Calculated properties

Calculations on ordered W0.5Mo0.5Co3 (P-6m2) with GGA-PBE yield a net spin moment of 0.23 μB per atom.

With GGA-PBE, we obtain for Cd2Co3Cu3N2 (P-4m2) ((001) biaxial strain, ε = +1.6%) a net spin moment of 0.22 μB per atom.

With GGA-PBE, we obtain for Fe3Mo3Si6Zr (Cmm2) (P = 5 GPa) (remark: not the ground state) a net spin moment of 0.47 μB per atom.

With DFT-LDA, we obtain for O8Ti3W (C222) a net spin moment of 0.10 μB per atom.

Calculations on hexagonal Gd2O3 (P-3m1) (+2.4% uniaxial strain along [0001], other dimensions held) with r2SCAN meta-GGA yield a net spin moment of 2.80 μB per atom.

Calculations on CrLi2Na6O6 (R-3) with r2SCAN meta-GGA yield a net spin moment of 0.13 μB per atom.

With optB88-vdW, we obtain for ordered Hf0.5Ti0.5CrN2 (P2/m) (same cell size and shape as HfTiV2N4) a net spin moment of 0.52 μB per atom.

Calculations on V3In9Si (P63/mmc) with GGA-PBE yield a net spin moment of 0.00 μB per atom.

Calculations on MnFePdNi (Pmmm) with GGA-PBE yield a net spin moment of 1.85 μB per atom.

With GGA-PBE, we obtain for Ca2FeNbO6 (Amm2) a net spin moment of 0.35 μB per atom.

With LAK, we obtain for CdFe5O8 (F-43m) (P = 3 GPa) a net spin moment of 1.00 μB per atom.

With r2SCAN meta-GGA, we obtain for Na2CoCrO4 (C2/c) a net spin moment of 0.00 μB per atom.

Calculations on ordered Rb0.5K0.5FeF4 (Pmmn) with PBE+U yield a net spin moment of 0.00 μB per atom.

Calculations on AlFe6SbZr4 (P-3m1) (ferromagnetic configuration) with WC yield a net spin moment of 0.65 μB per atom.

With GGA-PBE, we obtain for GeMnS2 (C2/m) ((001) biaxial strain, ε = -0.5%) a net spin moment of 0.00 μB per atom.

Calculations on Cr2MoO9 (P4/mmm) with GGA-PBE yield a net spin moment of 0.06 μB per atom.

With PBE+U, we obtain for Co3Li2O8V (R-3m) a net spin moment of 0.00 μB per atom.

With optB86b-vdW, we obtain for HfO8Ti2V (Cmm2) (biaxially strained by +1% in the (100) plane, cell otherwise fixed) a net spin moment of 0.08 μB per atom.

Calculations on Mn3CuN (P-4m2) with optB86b-vdW yield a net spin moment of 0.00 μB per atom.

Calculations on S3SeVW (P3m1) with rVV10 yield a net spin moment of 0.14 μB per atom.

With PBE+D3(BJ), we obtain for C2CuN2Se2 (P-1) a net spin moment of 0.13 μB per atom.

Calculations on CrMgO6Y2 (P21/c) with PBE+U yield a net spin moment of 0.20 μB per atom.

Calculations on B2Cr2Ni (Cmcm) with GGA-PBE yield a net spin moment of 0.01 μB per atom.

With GGA-PBE, we obtain for Fe5Ni2Pt3 (P4/mmm) a net spin moment of 1.64 μB per atom.

Calculations on O6Pb2TaTi (Pmm2) (P = 1.5 GPa) with GGA-PBEsol yield a net spin moment of 0.06 μB per atom.

Calculations on Rb2V2OF10 (P2/c) with r2SCAN meta-GGA yield a net spin moment of 0.00 μB per atom.

Calculations on MnSiW2 (Fm-3m) with GGA-PBEsol (remark: not the ground state) yield a net spin moment of 0.38 μB per atom.

With vdW-DF-C09, we obtain for MoO8V3 (C2/m) a net spin moment of 0.38 μB per atom.

Calculations on Ni2O5Sr3 (Immm) ((100) biaxial strain, ε = +2.4%) with vdW-DF2 yield a net spin moment of 0.16 μB per atom.

Calculations on FeO6SnSr2 (Fm-3m) with GGA-PBEsol yield a net spin moment of 0.35 μB per atom.

Calculations on CsF5InV (Imma) with PBE+U yield a net spin moment of 0.00 μB per atom.

With PBE+U, we obtain for LiGdMo2O8 (P2/c) a net spin moment of 0.58 μB per atom.